DFT results

With r2SCAN+rVV10 with HSE06 band edges, we obtain for P42/mnm RuO2(100) on Fm-3m BaF2(110) (remark: this method failed a lab check: a barrier's change between two metals on one substrate) an electron injection barrier of 3.15 eV and a hole injection barrier of 5.68 eV.